Computed values

orthorhombic AlScB4 (space group Pmmm, No. 47) by PBE -> average DOS within approximately ±0.2 eV of the Fermi level 0.237 states/eV per atom
InSb (space group Immm), -1.5% biaxial strain in the (100) plane, other dimensions held by r2SCAN+D4 -> average DOS within approximately ±0.2 eV of the Fermi level 0.367 states/eV per atom, mean magnitude of the group velocity on the Fermi surface 13.66 10⁵ m/s
orthorhombic Pt3Ru7 (space group Amm2, No. 38), +2.4% uniaxial deformation along [001], cell otherwise fixed by PBEsol -> average DOS within approximately ±0.2 eV of the Fermi level 1.055 states/eV per atom, E_strain 12.37 meV per atom, applied uniaxial stress (σ > 0 for tension) 11.67 GPa
orthorhombic AgW (space group Cmme, No. 67) by PBE -> average DOS within approximately ±0.2 eV of the Fermi level 0.485 states/eV per atom, mean magnitude of the group velocity on the Fermi surface 5.674 10⁵ m/s